Simulation summary

compound  symmetry  functional  remark  ΔH_mix relative to Cu5Hg2Al (I4/mmm) and Cu5Hg2Ga (I4/mmm) [meV/atom]
ordered Cu5Hg2Al0.5Ga0.5  Cmmm, orthorhombic  DFT-HSE06  doubtful: the cell and its end members may not have kept one structure  0.305